First-principles data

According to DFT-PBEsol, monoclinic NaAuH2S2 in Pm, monoclinic (in the NaAgH2S2 lattice) has an electron effective mass of 0.22 m₀. According to HISS+SOC, AgGaSTe in Ima2 (at 4.5 GPa) has an electron effective mass of 0.28 m₀. According to hybrid DFT (HSE06), hexagonal LiICl2 in P63/mmc, hexagonal (at 2 GPa) has an electron effective mass of 0.49 m₀. According to DFT (LDA), zinc-blende beryllium telluride (+2.4% [110] uniaxial strain, lateral dimensions fixed) has an electron effective mass of 0.35 m₀. At the hybrid DFT (HSE06) level, InScN2 in P-3m1 shows an electron effective mass of 0.21 m₀. At the HSE06+D3 level, orthorhombic C2Cl4N3P in Cmcm, orthorhombic (remark: doubtful) shows an electron effective mass of 4.65 m₀. At the AM05 level, a free-standing 2D crystal of AgAs2BiSe6 (in the AgP2BiSe6 lattice) shows an electron effective mass of 0.12 m₀. At the PBEsol+D3(BJ) level, CClAs in I4mm (at 1.5 GPa) shows an electron effective mass of 0.81 m₀. At the r2SCAN+D3(BJ) level, monoclinic C6H2Cl2O4 in P21/c, monoclinic (at 6 GPa) shows an electron effective mass of 2.41 m₀. According to r2SCAN+D3(BJ), β-GaS in P63/mmc (-1.5% uniaxial strain along [11-20]) has an electron effective mass of 0.46 m₀. According to DFT-PBEsol, cubic ordered HfRhSb0.75As0.25 in P-43m, cubic (remark: doubtful) has an electron effective mass of 0.32 m₀. According to TASK, AlGaSe2 in Cm (remark: doubtful) has an electron effective mass of 0.50 m₀.